Calculated properties

Task: estimate the r²SCAN+U result for monoclinic Ni₃₁MnO₃₂ (P2/m).
Answer: shear modulus 106 GPa and Young's modulus 273 GPa

Task: estimate the r²SCAN+U result for pyrochlore Mn₂In₂O₇.
Answer: magnetic moment 0.55 μB per atom

Q: What does r²SCAN+rVV10 give for Sc5Zr4N10 (C2/m)?
A: The calculated band gap is 0.00 eV.

Task: estimate the r2SCAN result for tetragonal CoPdPt₂ (P4/mmm).
Answer: volume 14.4 Å³ per atom

Q: What does r2SCAN give for Be2PN3 (Cmc21)?
A: The volume is 7.8 Å³ per atom.

Task: estimate the r2SCAN result for tetragonal V₂Mo₁₅In₂ (P4/mmm).
Answer: calculated band gap 0.00 eV

Q: What does r2SCAN give for monoclinic Pd₃Sn₂Ge (P2₁/c)?
A: The formation energy is -0.47 eV per atom.

Task: estimate the r2SCAN result for orthorhombic TaMoS₄ (Pmma).
Answer: bulk modulus 41 GPa

Task: estimate the r2SCAN result for trigonal MgCrO₄ (P3₁21).
Answer: bulk modulus 7 GPa

Task: estimate the HSE06 result for tetragonal Li₂CaGd₄Mg₄Si₄O₁₆F₈ (I4₁22).
Answer: volume 11.7 Å³ per atom

Task: estimate the r²SCAN+rVV10 result for HgMoSe2 (P-6m2).
Answer: magnetic moment 0.00 μB per atom

Task: estimate the r2SCAN result for Cr2Mn7Si2B9 (Cmcm).
Answer: formation energy -0.38 eV per atom